First-principles data

AgIn4Rh5 (P4/mmm) by hybrid DFT (HSE06) => theoretical band gap 0.00 eV
BiCs3Se9U2 (P-3m1) by r²SCAN+rVV10 => theoretical band gap 0.41 eV
Cl6CrCs2Tl (Fm-3m) by hybrid DFT (HSE06) => theoretical band gap 3.21 eV
Ba2MoN5Nb (Cmc2_1) by hybrid DFT (HSE06) => theoretical band gap 2.46 eV
Cd3Cl8Sr (R-3m) by hybrid DFT (HSE06) => theoretical band gap 4.82 eV
Be2Cl8KSc (R-3) by hybrid DFT (HSE06) => theoretical band gap 4.36 eV
Ca2SrZn (Cmcm) by DFT (r2SCAN) => theoretical band gap 0.00 eV
CuBi2 (C2/m) by r²SCAN+rVV10 => theoretical band gap 0.00 eV
Sr3RuO6 (P21/c) by hybrid DFT (HSE06) => theoretical band gap 1.11 eV
Cm(CN2)Cl (P2_1/m) by hybrid DFT (HSE06) => theoretical band gap 4.68 eV
CmP3O9·3H2O (P-6) by DFT (r2SCAN) => theoretical band gap 4.99 eV
TiWB2 (Pmc21) by DFT (r2SCAN) => theoretical band gap 0.00 eV
C10H8N4O2 (P-1) by r²SCAN+rVV10 => theoretical band gap 2.15 eV
Ge2LuNi (Cmcm) by DFT (r2SCAN) => theoretical band gap 0.00 eV
Br2La4PSi (P2/m) by r²SCAN+rVV10 => theoretical band gap 0.00 eV
Cs2MgTe2 (Ibam) by hybrid DFT (HSE06) => theoretical band gap 3.12 eV
monoclinic Al2Lu4O9 by DFT (r2SCAN) => theoretical band gap 4.59 eV
SrPF (Cmcm) by DFT (r2SCAN) => theoretical band gap 0.00 eV
As4Be3K2Si (C222) by hybrid DFT (HSE06) => theoretical band gap 1.52 eV
HgI4Sn2 (R-3m) by hybrid DFT (HSE06) => theoretical band gap 2.07 eV
PON (P1) by hybrid DFT (HSE06) => theoretical band gap 6.67 eV
AlAu2Ca2 (C2/m) by DFT (r2SCAN) => theoretical band gap 0.00 eV
P2S8Ti (P-4n2) by r²SCAN+rVV10 => theoretical band gap 1.16 eV
FrH2P (Pmmn) by r²SCAN+rVV10 => theoretical band gap 2.05 eV
FeMgO3 (R-3) by hybrid DFT (HSE06) => theoretical band gap 1.69 eV
CaCr2La2O12Ti2 (C2) by hybrid DFT (HSE06) => theoretical band gap 1.75 eV
Ba(ClO3)2 (Fdd2) by DFT (r2SCAN) => theoretical band gap 5.88 eV
GaO3Y (C2/c) by hybrid DFT (HSE06) => theoretical band gap 5.10 eV
Rb2S4TiV (Fddd) by r²SCAN+rVV10 => theoretical band gap 0.48 eV
Ni4Sn3Y2 (Cmce) by DFT (r2SCAN) => theoretical band gap 0.00 eV
N6NpU2 (C2/m) by DFT (r2SCAN) => theoretical band gap 0.15 eV
zincblende BeS (F-43m) by GW (G0W0 from r²SCAN) => theoretical band gap 4.88 eV [measured: band gap 5.5 eV]